Simulation summary

| formula | case | method | time to peak potential energy [fs] | PKA displacement magnitude Δr at maximum E_pot [Å] | minimum Mo–Mo distance reached in the cell [Å] | shortest Mo-S interatomic distance in the supercell during the trajectory [Å] | minimum S–S distance reached in the cell [Å] |
|---|---|---|---|---|---|---|---|
| MoS2 | S primary knock-on atom (PKA), 2H stacking, CN = 3 (Mo), 150-atom cell, 0 K, cell parameters from r2SCAN+rVV10, launched in the [-0.18 -0.82 1 0.12] direction, 50° off the nearest bond, miss distance 0.8 Å from the Mo atom 3.9 Å in front, one MD trajectory, 24.8 eV PKA | r²SCAN molecular dynamics | 85.2 | 3.79 | 2.68 | 1.85 | 1.67 |